formula, system, functional, remark, transition-state energy (relative to the separated reactants) [eV], activation barrier (from the adsorbed state) [eV], "shift of the transition-state energy by the inhibitor (inhibited less uninhibited surface, each at its best site) [eV]", reaction energy (from the separated reactants to the adsorbed products) [eV], reaction energy (from the separated reactants to the separated products) [eV]
"methylated amorphous SiO2 (a model of SiOCH), with 2.8 Si-CH3 and 1.4 OH per nm²", "reaction O-H* + Ru(EtCp)2 → O-Ru(EtCp)* + EtCpH (Ru(EtCp)2 = bis(ethylcyclopentadienyl)ruthenium) at a full inhibitor layer of octylphosphonic acid (bound by OctPO3H2 + OH* → PC8H18O3* + H2O; 0.7 per nm²), 1.45 nm² cell", optB88-vdW//r2SCAN+rVV10, not checked against measurements; one patch of a glass that a learned potential made; the slab may have a lower form, 1.13, 2.33, 0.32, 0.39, 1.95